At the DFT-r2SCAN level, P on Si's site next to interstitial O in beta-Si3N4 in P63/m (charge -1) (remark: such values missed their lab check) shows an initial-state N 1s binding-energy shift from the perfect crystal (mean over 3 atoms 1.7 Å from the defect's centre) of 0.14 eV, an initial-state N 1s binding-energy shift from the perfect crystal (one atom 2.8 Å from the defect's centre) of -0.48 eV, an initial-state Si 2p binding-energy shift from the perfect crystal (mean over 4 atoms 2.8 Å from the defect's centre) of -0.24 eV, an initial-state N 1s binding-energy shift from the perfect crystal (one atom 3.1 Å from the defect's centre) of -2.75 eV, an initial-state Si 2p binding-energy shift from the perfect crystal (mean over 2 atoms 3.1 Å from the defect's centre) of -0.10 eV and an initial-state Si 2p binding-energy shift from the perfect crystal (mean over 2 atoms 3.6 Å from the defect's centre) of -0.33 eV.